First-principles data

With GGA-PBEsol, we obtain for Na3PAs2Cl2 (space group Fmm2) (on the lattice of Na3PAs2Br2) an avg. NN distance rNN of 2.571 Å and an average Cl-site bond length (5 nearest neighbors) of 2.977 Å.
Calculations on HfNbTi2O8 (space group Pmmm) (+2% biaxial strain in the (001) plane, other dimensions held) with r2SCAN meta-GGA yield an avg. NN distance rNN of 2.018 Å, a min. O–1NN distance of 1.981 Å and a largest O–ligand distance in the first coordination shell of 2.121 Å.
Calculations on trigonal ordered Ga0.75Al0.25P0.75Sb0.25 (space group P3m1) (+3% biaxial strain parallel to (10-10), zero out-of-plane strain) with GGA-PBEsol yield an avg. NN distance rNN of 2.445 Å, a min. Sb–1NN distance of 2.598 Å and a largest Sb–ligand distance in the first coordination shell of 2.716 Å.
Calculations on rhombohedral Sc5Al2N7 (space group R-3m) (uniaxial strain ∥ [11-20]: +4.5%, transverse dimensions constant) with GGA-PBE yield an avg. NN distance rNN of 2.179 Å, a min. Al–1NN distance of 2.100 Å and a largest Al–ligand distance in the first coordination shell of 2.198 Å.
Calculations on PbSe (space group Fm-3m) (on the lattice of PbS) with r2SCAN meta-GGA yield an avg. NN distance rNN of 2.984 Å and an average Se-site bond length (6 nearest neighbors) of 2.984 Å.
Calculations on Ag3Cu3Sn2 (space group Pm) (+3% shear strain between [010] and [100]) with GGA-PBEsol yield an avg. NN distance rNN of 2.727 Å, a min. Ag–1NN distance of 2.693 Å and a largest Ag–ligand distance in the first coordination shell of 3.127 Å.
With r2SCAN meta-GGA, we obtain for GeNb3C3Sn (space group Pmm2) (on the lattice of GePb3C3Sn) an avg. NN distance rNN of 2.163 Å and a mean first-shell distance at the Nb site of 2.184 Å.
With GGA-PBE, we obtain for cubic Mo6NiRh (space group Pm-3) (+2% biaxial strain parallel to (110), zero out-of-plane strain) an avg. NN distance rNN of 2.548 Å, a min. Ni–1NN distance of 2.779 Å and a largest Ni–ligand distance in the first coordination shell of 2.802 Å.